{"formula": "ZrF4(100) in the β phase", "case": "reaction ZrI* + F* + SiI4(g) → ZrI2* + SiFI3(g) at a top Zr atom (originally bonded to 6 F), in-plane supercell area: 1.54 nm2", "xc": "r2SCAN+rVV10", "remark": "not checked against measurements", "reaction energy of ligand uptake [eV]": -0.18}
{"formula": "cubic Nb", "sg": "#229", "case": "nitrogen interstitial migration", "xc": "PBEsol + harmonic transition-state theory on rescaled r2SCAN geometries and vibrations", "remark": "the same calculation in r2SCAN missed its lab check on diffusivities", "log10 diffusivity (m²/s, T = 100 °C)": -26.7, "log10 diffusivity (m²/s, T = 400 °C)": -17.8, "log10 diffusivity (m²/s, T = 800 °C)": -13.6, "apparent activation energy of the diffusion coefficient at 400 °C [eV]": 1.49, "log10 D_0 (D_0 in m²/s, T = 400 °C)": -6.6}
{"formula": "a free-standing (0001) film of 6 cation layers cut from wurtzite (P63mc) AlN", "case": "2×2 cell, with 4 × (NH2⁻ added on the positive face and H⁺ added on the negative face) per 33 Å² cell", "xc": "r2SCAN+rVV10", "remark": "not checked against measurements", "interlayer spacing between cation layers 1 and 2 (numbered from the positively polarized surface) [Å]": 2.505, "interlayer spacing between cation layers 2 and 3 (numbered from the positively polarized surface) [Å]": 2.513, "interlayer spacing between cation layers 3 and 4 (numbered from the positively polarized surface) [Å]": 2.512, "interlayer spacing between cation layers 4 and 5 (numbered from the positively polarized surface) [Å]": 2.513, "interlayer spacing between cation layers 5 and 6 (numbered from the positively polarized surface) [Å]": 2.523}
{"formula": "diamond cubic Si", "sg": "Fd-3m", "case": "Mg on Si's site, charge 0, spin 1, about C3v symmetry, nucleus: Si with 4 Si at 2.32 to 2.36 Å, 2.32 Å from the atom with the most spin, mean of 3 alike", "xc": "r2SCAN on HSE06 geometries", "remark": "the isotropic part lacks core polarization", "²⁹Si Fermi contact term [MHz]": 2.06, "²⁹Si anisotropic hyperfine parameter b (with A∥ = a + 2b) [MHz]": -0.86}